DFT results

ordered ScP0.5As0.5 (R-3m), neutral P vacancy, 28 atoms per supercell, pure elements as reference by PBEsol -> formation energy 3.2 eV